Task: estimate the PBEsol result for the trimagnesium diphosphide (0001) surface (P-3m1) (thickness t = 13.0 Å).
Answer: IP 3.90 eV

Q: What does rVV10 give for Ge2O4SnZn (Pmm2)?
A: The formation energy from the elements is -1.23 eV atom⁻¹.

Task: estimate the PBE result for a Mo_{Zr} center (site 1 of 2) in HfSi4TiZr2 (Pm) (1 in every 8 substituted).
Answer: unit cell dimension a 5.214 Å, lattice constant b 3.749 Å, unit-cell edge length c 6.831 Å, mean distance between the dopant and its 7 nearest neighbours 2.660 Å and per-atom volume change ΔV/V_0 -1.541 %

Task: estimate the LDA result for a B_{Ge} center (site 1 of 3) in ordered Ge1.5Si1.5N4 (Cc) (1 in every 6 substituted) (remark: doubtful).
Answer: total spin moment m_s of the cell 0.430 μ_B and max. atomic spin moment m_s 0.075 μ_B

Q: What does PBE give for the O4TiV (100) surface (Cmmm) (thickness t = 9.7 Å)?
A: The vacuum work function is 5.85 eV.

Q: What does MACE-MPA-0 (machine-learned potential) give for N3NbTa2 (Amm2)?
A: The formation energy from the elements is -1.09 eV atom⁻¹.

Q: What does PBEsol give for Ga2S2SeTeTl2 (Pma2) (remark: doubtful: the gap is so narrow that the bands may be inverted)?
A: The directional harmonic mean hole mass ⟨1/m_h*⟩⁻¹ is 0.409 m₀.

Q: What does r²SCAN give for the magnesium silicon nitride (11-20) surface (R-3m) (thickness t = 4.2 Å)?
A: The average nearest-neighbor distance is 1.883 Å, the slab thickness between the outermost nuclei is 3.106 Å and the smallest interatomic separation is 1.749 Å.

Task: estimate the PBE result for a (001) film of NiGe (about 9 Å thick, with Al for the outermost Ge).
Answer: vacuum work function 4.01 eV

Task: estimate the PBE result for the PtY2Zn (110) surface (P4/mmm) (thickness t = 12.6 Å).
Answer: surface energy 1.04 J m-2

Q: What does MACE-MPA-0 (machine-learned potential) give for ordered PbSe0.2Te0.8 (R-3m)?
A: The compression modulus is 39 GPa.

Task: estimate the r²SCAN result for a Ga_{Cd} center in Cu3Au-type CdPt3 (1 in every 8 substituted).
Answer: mean density of states in a window of roughly ±0.4 eV centred on E_F 0.773 states/eV per atom

Task: estimate the HSE06 result for the O'3-sodium nickel dioxide (100) surface (C2/m) (thickness t = 10.1 Å) (remark: doubtful: this k-mesh is coarse for a metal).
Answer: E_vac − E_CBM 5.26 eV

Task: estimate the PBEsol result for a (001) film of Pd (about 10 Å thick, with Ir for the outermost Pd).
Answer: calculated energy gap 0.00 eV

Q: What does PBEsol give for a S_{As}[0] center in a sheet of AsSSbTe2 (with +1.5% equibiaxial in-plane strain applied to a 35-atom cell)?
A: The vertical height h between the lowest and highest atoms is 7.014 Å, the average displacement of first-nearest-neighbor atoms away from the defect site is 0.093 Å and the displacement d_max of the most displaced host atom is 0.490 Å.

Q: What does PBEsol give for the CdIn2 (001) surface (C2/m) (thickness t = 22.8 Å)?
A: The surface energy is 0.41 J m-2.